1. Sn3As4 (P-43m): r2SCAN+rVV10 ⟨V$_{Bader}$⟩(Sn) 25.2 Å3, ⟨V$_{Bader}$⟩(As) 29.3 Å3
2. PdAg$_2$Rb$_2$Cl$_6$ (#12): r2SCAN+rVV10 ⟨V$_{Bader}$⟩(Rb) 27.9 Å3, ⟨V$_{Bader}$⟩(Ag) 19.7 Å3, ⟨V$_{Bader}$⟩(Pd) 20.2 Å3, ⟨V$_{Bader}$⟩(Cl) 28.9 Å3
3. SrCa2I6 (C2/m): r2SCAN+rVV10 ⟨V$_{Bader}$⟩(Sr) 20.2 Å3, ⟨V$_{Bader}$⟩(Ca) 14.7 Å3, ⟨V$_{Bader}$⟩(I) 54.0 Å3
4. Bi$_2$SrBa$_2$ (#36): r2SCAN+rVV10 ⟨V$_{Bader}$⟩(Ba) 34.1 Å3, ⟨V$_{Bader}$⟩(Sr) 23.3 Å3, ⟨V$_{Bader}$⟩(Bi) 67.3 Å3
5. NpY$_2$Li$_3$Se$_6$ (#12): r²SCAN ⟨V$_{Bader}$⟩(Li) 4.2 Å3, ⟨V$_{Bader}$⟩(Y) 15.1 Å3, ⟨V$_{Bader}$⟩(Np) 21.6 Å3, ⟨V$_{Bader}$⟩(Se) 36.7 Å3
6. Ni$_3$La$_3$Si$_2$ (#62): r²SCAN ⟨V$_{Bader}$⟩(La) 23.4 Å3, ⟨V$_{Bader}$⟩(Ni) 18.2 Å3, ⟨V$_{Bader}$⟩(Si) 18.7 Å3
7. Ta4C2SbAs (P-6m2): r²SCAN ⟨V$_{Bader}$⟩(Ta) 12.9 Å3, ⟨V$_{Bader}$⟩(C) 11.8 Å3, ⟨V$_{Bader}$⟩(Sb) 24.2 Å3, ⟨V$_{Bader}$⟩(As) 20.1 Å3
8. La5Pb3Sb (P63/mcm): r²SCAN ⟨V$_{Bader}$⟩(La) 26.8 Å3, ⟨V$_{Bader}$⟩(Pb) 46.4 Å3, ⟨V$_{Bader}$⟩(Sb) 35.6 Å3